Calculated properties

AlInZnO₄ (space group Imma), uniaxial strain ε = -4.5% along [010] by PBEsol+D3(BJ) => electron band mass 0.26 m_e